Calculated properties

[transition-state theory on rev-vdW-DF2//r2SCAN+rVV10] H/Si(001)-(2×1), H-covered everywhere but the reaction site, reaction Ge2H6(g) → Ge2H5* + H* (dissociative adsorption; Ge2H5 goes to the Ge atom and H to the Si atom) at the two atoms of one dimer (bare Si and bare Ge), surface supercell of 2.36 nm² (remark: r2SCAN+rVV10 missed its lab check on barriers): base-10 logarithm of the rate constant (s⁻¹) at 800 °C, with the adsorbed state as the initial state = 11.0, base-10 logarithm of the rate constant (s⁻¹) at 1000 °C, with the adsorbed state as the initial state = 11.2
[transition-state theory on rev-vdW-DF2//r2SCAN+rVV10] Mo(110) bearing 0.9 terrace O per nm², etch step *Mo + *O → MoO(g) (the Mo is an adatom, and takes O from the terrace), cell area 1.12 nm² (remark: not checked against measurements; a higher saddle may lie on the way; the products lie above the transition state): log10 k for crossing the barrier at 25 °C (k in s⁻¹) = -2.5, log10 k for crossing the barrier at 250 °C (k in s⁻¹) = 4.0, log10 k for crossing the barrier at 600 °C (k in s⁻¹) = 7.4
[transition-state theory on HSE06-D3(BJ)//r2SCAN+rVV10] otherwise H-covered Si(001)-2×1 at ε∥ = +1.5%, reaction Cl* + H* → HCl(g) (recombinative desorption) at neighbouring atoms of two dimers in one row (Si-Cl and Si-H), surface supercell of 2.44 nm² (remark: r2SCAN+rVV10 missed its lab check on barriers; a lower path may exist; the products lie above the transition state): log10 k (k in s⁻¹) at 400 °C = -7.8, log10 k (k in s⁻¹) at 600 °C = -2.8, log10 k (k in s⁻¹) at 800 °C = 0.3, log10 k (k in s⁻¹) at 1000 °C = 2.5
[transition-state theory on rev-vdW-DF2//r2SCAN+rVV10] α-cristobalite SiO2(101) terminated by 4.9 non-geminal single silanol groups per nm², reaction O-SiH2(NHtBu)* + NH3 → O-SiH2(NH2)* + tBuNH2 (co-reactant's ligand exchange; following O-H* + SiH2(NHtBu)2 → O-SiH2(NHtBu)* + tBuNH2; the grafted Si is bonded to one O of the surface), surface supercell of 1.63 nm² (remark: r2SCAN+rVV10 missed its lab check on barriers; a higher saddle may lie on the way; a lower path may exist; the products lie above the transition state): base-10 logarithm of the rate constant (s⁻¹) at 300 °C, with the adsorbed state as the initial state = 4.2, base-10 logarithm of the rate constant (s⁻¹) at 400 °C, with the adsorbed state as the initial state = 5.3
[transition-state theory on RPBE//r2SCAN+rVV10] (001)-(2×1) surface of Ge, clean away from the reaction site, reaction GeH3* → GeH2* + H* (decomposition of an adsorbed fragment; the group's H moves to a surface Ge atom that is bonded to its site, and its Ge atom bonds to a surface Ge atom that is bonded to its site) at neighbouring atoms of two dimers in one row (Ge-GeH3 and Ge-H), surface supercell of 2.56 nm² (remark: r2SCAN+rVV10 missed its lab check on barriers; a state with two lone dangling bonds may have a lower, spin-polarized form): log10 k (k in s⁻¹) at 300 °C = 7.3, log10 k (k in s⁻¹) at 400 °C = 8.0, log10 k (k in s⁻¹) at 500 °C = 8.6
[transition-state theory on ωB97M-V//r2SCAN+rVV10 with a CCSD(T) cluster correction] otherwise H-covered 4H-SiC(0001) with bilayer steps, reaction C2H5* → H* + C2H4(g) (β-hydride elimination; the group's β H atom goes to the C atom that bore the alkyl) at two neighbouring atoms of a step's edge (C-C2H5 and C-H), 2.62 nm² cell (remark: not checked against measurements; a lower path may exist): log10 k (k in s⁻¹) at 1100 °C = 1.4, log10 k (k in s⁻¹) at 1350 °C = 3.5, log10 k (k in s⁻¹) at 1600 °C = 5.0
[transition-state theory on ωB97M-V//r2SCAN+rVV10] hydroxylated monoclinic ZrO2(001) surface with a bridging OH density of 7.5 nm⁻², reaction O-H* + Ti(OiPr)4 → O-Ti(OiPr)3* + iPrOH (first ligand exchange), surface supercell of 1.07 nm² (remark: r2SCAN+rVV10 missed its lab check on barriers; crowded by its periodic images; the products lie above the transition state): base-10 logarithm of the rate constant (s⁻¹) at 100 °C, with the adsorbed state as the initial state = 10.0, base-10 logarithm of the rate constant (s⁻¹) at 200 °C, with the adsorbed state as the initial state = 10.5, base-10 logarithm of the rate constant (s⁻¹) at 300 °C, with the adsorbed state as the initial state = 10.9, base-10 logarithm of the rate constant (s⁻¹) at 400 °C, with the adsorbed state as the initial state = 11.1
[transition-state theory on r2SCAN+rVV10] GaAs(110) passivated with OH on Ga and H on As, one on each top-layer atom, reaction O-H* + HfCl4 → O-HfCl3* + HCl (first ligand exchange), surface supercell of 1.35 nm² (remark: this method missed its lab check on barriers; the products lie above the transition state): base-10 logarithm of the rate constant (s⁻¹) at 100 °C, with the adsorbed state as the initial state = 6.6, base-10 logarithm of the rate constant (s⁻¹) at 200 °C, with the adsorbed state as the initial state = 8.0, base-10 logarithm of the rate constant (s⁻¹) at 300 °C, with the adsorbed state as the initial state = 8.8, base-10 logarithm of the rate constant (s⁻¹) at 400 °C, with the adsorbed state as the initial state = 9.4